Computed values

| Compound | Space group | Method | Result |
|---|---|---|---|
| SrScAg2 | P4/mmm | r2SCAN | G 20.7 GPa; Young modulus 54.7 GPa; transverse contraction ratio 0.32; density ρ 5.97 g/cm³; bulk modulus under hydrostatic loading 51.2 GPa; universal anisotropy index A^U 0.33 |
| C₁₆H₁₂O₉ | P1̄ | r²SCAN+rVV10 | formation energy -0.5 eV/atom |
| As₂S₅ (arsenic pentasulfide) | C2/c | r²SCAN + spin-orbit coupling | spin-orbit-induced spin splitting in the valence band 0.00 meV; valence-band spin-splitting constant 0.00 eV Å; conduction-band spin splitting 0.00 meV; CB spin-splitting coefficient α 0.00 eV Å |
| Ca2AuAl7 | P-4m2 | r2SCAN | DOS(E_F) (with SOC) 0.20 per eV per atom |
| AgCsH₂I₄ | I222 | HSE06 | calculated smallest direct gap 4.10 eV; calculated band gap including spin-orbit coupling 3.76 eV; calculated direct gap E_g,dir with spin-orbit coupling included 3.76 eV |
| HfZr5N6 | C2/m | r2SCAN | maximum ρλ over the transport axes 8.56 ×10⁻¹⁶ Ω m² |
| Cu₃Pd₄Si | I4/mmm | r2SCAN | spectral reflectance R(λ) at 450 nm 51 %; spectral reflectance R(λ) at 550 nm 59 %; spectral reflectance R(λ) at 633 nm 63 %; spectral reflectance R(λ) at 650 nm 64 % |
| GaHf3N2 | P63/mmc | r2SCAN | calculated band gap including spin-orbit coupling 0.00 eV |